DFT results

Calculations on the (10-1) surface of monoclinic double perovskite NbYbSr₂O₆ with r²SCAN+rVV10 yield a surface energy per unit area of 1.4 J m-2.
When Ti3GeC2 (P63/mmc) is measured, the bulk modulus is 179 GPa (anvil cell compression). With r2SCAN, we obtain for Ti₃GeC₂ (space group P6₃/mmc) a bulk modulus B of 188 GPa.
With HSEsol, we obtain for Tl24CdZn7Cl40 (space group I-4m2) a calculated band gap with SOC of 3.66 eV, a crystallographic density D_x of 5.78 g/cm3 and a formation energy with respect to competing phases of 4 meV atom⁻¹.
As measured, V (bcc, Im-3m) has a mean surface energy of 2.5 J/m². With r²SCAN+rVV10, we obtain for the (110) surface of V (space group Im-3m) a surface energy per unit area of 2.9 J m-2.